DFT results

MoSi2-type Ti₂Zn, (001) surface plane, 21.4 Å thin film by r²SCAN (remark: doubtful: it includes the strain energy of another functional's geometry) → specific surface energy 2.51 J/m²
Si4Ge3Sn (space group P3m1), B substituting for Si (next to 4 Si), 1 in 16 by revPBE (remark: doubtful: it includes the strain energy of another functional's geometry) → substitution energy 0.90 eV
HfTi₃O₈ (space group Amm2) by GGA-PBE → mh* (harmonic average over directions) 1.521 mₑ
BiSeI (bismuth selenoiodide) (space group Pnma), Te-on-I substitution, on 1 of 8 sublattice sites by r2SCAN+D3(BJ) → unit-cell parameter a 8.822 Å, b 4.242 Å, unit-cell parameter c 10.59 Å, mean distance between the dopant and its 2 nearest neighbours 3.124 Å, relative change in volume per atom -0.589 %